Simulation summary

Within DFT (r2SCAN), Sc4Cu3Au (Im-3m) (remark: doubtful: the cell and its end members may not have kept one structure) is found to have a formation energy referenced to the Pm-3m phases of ScAu and ScCu of -0.154 meV per atom.